Formula  Case  Method  Remark  Result
reaction Ir(EtCp)(chd)* → Ir(cyclo[CH2CHCHCHCHCH])(EtCp)* + H* on Ir(111) precovered with 5.0 O per nm²  1.61 nm² cell, chd: 1,3-cyclohexadiene  r2SCAN+rVV10//rev-vdW-DF2  the same calculation in rev-vdW-DF2 missed its lab check on clean surfaces' barriers; an adsorbed state may be short-lived  activation barrier from the adsorbed reactant 0.45 eV
SiH(CH₃)₃* → Si(CH₃)₃* + H* on Mo(110) precovered with 7.1 CH₃/nm²  lateral cell area: 1.12 nm²  r2SCAN+rVV10//rev-vdW-DF2  the same calculation in rev-vdW-DF2 missed its lab check on clean surfaces' barriers  activation barrier from the adsorbed reactant 0.39 eV
Hf(NH)I₄* dissociation into HfI₄* and NH* on the Hf/N-terminated HfN(100) surface  -  r2SCAN+rVV10//rev-vdW-DF2  the same calculation in rev-vdW-DF2 missed its lab check; the saddle has no imaginary mode on a rigid slab  activation barrier from the adsorbed reactant 2.07 eV
reaction Ru(Me-amd)* → Ru* + Me-amd* on Al/Ru-terminated RuAl(110)  Me-amd: N,N'-dimethylacetamidinate  optB88-vdW//rev-vdW-DF2  the same calculation in rev-vdW-DF2 missed its lab check  activation barrier from the adsorbed reactant 0.65 eV
reaction Ni(PF3)* → Ni* + PF3* on Ni-terminated δ-Ni2Si(100) (axes b < a < c) precovered with 1.9 PF3 per nm²  lateral cell area: 1.05 nm²  rev-vdW-DF2  this method missed its lab check on clean surfaces' barriers  activation barrier from the adsorbed reactant 0.87 eV; reverse activation barrier from the separately adsorbed products 0.85 eV
AlH(CH₃)₂* → AlH(CH₃)* + CH₃* on I-precovered, Al-terminated Al₃Ti(110) (6.4 I/nm²)  lateral cell area: 1.4 nm²  r2SCAN+rVV10//rev-vdW-DF2  the same calculation in rev-vdW-DF2 missed its lab check on clean surfaces' barriers; the surface itself rearranges; the layer rearranges into a lower form than its reference; an adsorbed state may be short-lived; the layer has a lower arrangement that the search missed; counts from the reactant's rearranged layer  activation barrier from the adsorbed reactant 0.55 eV
reaction Ru(cyclo[CH2CHCHCHCHCH])(cymene)* → Ru(cymene)* + cyclo[CH2CHCHCHCHCH]* on Ru(10-11)  cymene: p-cymene  r2SCAN+rVV10//rev-vdW-DF2  the same calculation in rev-vdW-DF2 missed its lab check; an adsorbate's ring lies on the surface, and has nearly left its metal; only an estimate, as no saddle converged  activation barrier from the adsorbed reactant 0.18 eV
the reaction HCOOH* → HCOO* + H* on Rh(211) precovered with 1.7 (EtCp) per nm²  1.78 nm² cell  rev-vdW-DF2  this method missed its lab check on clean surfaces' barriers  activation barrier from the adsorbed reactant 0.25 eV; reverse activation barrier from the separately adsorbed products 1.16 eV
splitting of surface-bound SiBr₂I₂ into surface-bound SiBrI₂ and one bromine adatom on the molybdenum/silicon-terminated (110) face of tetragonal MoSi₂  -  r2SCAN+rVV10//rev-vdW-DF2  the same calculation in rev-vdW-DF2 missed its lab check; the barrier may be too low, as DFT didn't follow the whole path  activation barrier from the adsorbed reactant 0.27 eV; energy of the transition state relative to the gas-phase reactant -2.57 eV
Ni(CO)₄* → Ni(CO)₃* + CO* step on a mixed Ni/Si-terminated NiSi(111) slab carrying 3.5 co-adsorbed CH₃ per nm²  lateral cell area: 1.16 nm²  r2SCAN+rVV10//rev-vdW-DF2  the same calculation in rev-vdW-DF2 missed its lab check on clean surfaces' barriers; the layer rearranges into a higher form than its reference, and a lower one may exist  activation barrier from the adsorbed reactant 0.37 eV; energy of the transition state relative to the gas-phase reactant -0.07 eV
the reaction TiCpCl3* → Ti(cyclo[CCHCHCHCH])Cl3* + H* on Al-terminated γ-TiAl(110) precovered with 5.8 C2H5 per nm²  1.37 nm² cell  RPBE//rev-vdW-DF2  the surface itself rearranges; may include a further rebuilding of the surface; the reactant is unbound in this method, so this means little  activation barrier from the adsorbed reactant 4.41 eV
the reaction H2* → 2 H* on Al/Cu-terminated η2-CuAl(001) (axes b < c < a)  -  rev-vdW-DF2  this method missed its lab check  activation barrier from the adsorbed reactant 0.49 eV; energy of the transition state relative to the gas-phase reactant 0.44 eV
Ti(CH₃)Cl₂* dissociation into TiCl₂* and CH₃* on the Si/Ti-terminated Ti₅Si₃(0001) surface  -  r2SCAN+rVV10//rev-vdW-DF2  the same calculation in rev-vdW-DF2 missed its lab check; run without spin, with rev-vdW-DF2's change with spin added; the program warned about an electronic state  activation barrier from the adsorbed reactant 0.67 eV
cleavage of hydrogen from surface-bound NH₂, with NH and H both staying adsorbed, on NiAl(100) terminated by aluminum  -  RPBE//rev-vdW-DF2  -  activation barrier from the adsorbed reactant 1.36 eV
reaction CN* → C* + N* on Sc/Si-terminated ScSi(010) (axes c < a < b)  -  r2SCAN+rVV10//rev-vdW-DF2  the same calculation in rev-vdW-DF2 missed its lab check  activation barrier from the adsorbed reactant 2.06 eV
decomposition of adsorbed Si₃H₈ to adsorbed SiH₃SiH₂SiH₂ and adsorbed H on silicon-terminated C54 TiSi₂(111) with 5.9 preadsorbed iodine atoms per square nanometer  lateral cell area: 1.36 nm²  RPBE//rev-vdW-DF2  it may split as it lands; the layer has a lower arrangement that the search missed; the layer rearranges into a higher form than its reference, and a lower one may exist; the reactant is unbound in this method, so this means little  activation barrier from the adsorbed reactant 1.10 eV
the reaction CH3CH2CH* → CH3CH2C* + H* on Al-terminated D023-ZrAl3(110)  -  rev-vdW-DF2  this method missed its lab check  activation barrier from the adsorbed reactant 1.12 eV
reaction ScCp3* → Sc(cyclo[CCHCHCHCH])Cp2* + H* on Al/Sc-terminated Al3Sc(111) precovered with 6.9 CH3 per nm²  lateral cell area: 2.03 nm²  optB88-vdW//rev-vdW-DF2  the same calculation in rev-vdW-DF2 missed its lab check on clean surfaces' barriers; the surface itself rearranges; the layer rearranges into a higher form than its reference, and a lower one may exist  activation barrier from the adsorbed reactant 1.27 eV; energy of the transition state relative to the gas-phase reactant 0.43 eV